We ran r²SCAN on Sc<sub>2</sub>NiPt<sub>2</sub> [Immm] and found that its d<sub>NN</sub>(Ni–Pt) is 2.51 Å and its d<sub>NN</sub>(Sc–Pt) is 2.71 Å.